First-principles data

At the SevenNet-0 (machine-learned potential) level, W2NbB2 (No. 127) shows an energy of formation of -0.45 eV per atom.